RuCoZnSi (space group F-43m) by DFT (r2SCAN) (remark: doubtful: it includes the strain energy of another functional's geometry) => enthalpy of formation -0.30 eV atom⁻¹
LiGaSeS (space group P2/m), 1 + 1 superlattice by PBE+D3 => enthalpy of formation -0.90 eV atom⁻¹
PbZrO3 (space group P4mm) by DFT (PBEsol) => enthalpy of formation -2.56 eV atom⁻¹
SnGe<sub>3</sub>Te<sub>4</sub> (space group Cm) by DFT (PBEsol) => enthalpy of formation -0.14 eV atom⁻¹
Pd2SnGe (space group Pmn21) by DFT (r2SCAN) => enthalpy of formation -0.46 eV atom⁻¹
Ta<sub>3</sub>Ti<sub>3</sub>BSi<sub>2</sub> (space group P31m), 2 + 2 superlattice by DFT (PBE) => enthalpy of formation -0.59 eV atom⁻¹
ThAu (space group Cmcm) by DFT (PBEsol) => enthalpy of formation -0.61 eV atom⁻¹
Zr<sub>2</sub>TaTiSi<sub>4</sub> (space group Pm), 1 + 1 superlattice by DFT (PBE) (remark: doubtful: it includes the strain energy of another functional's geometry) => enthalpy of formation -0.76 eV atom⁻¹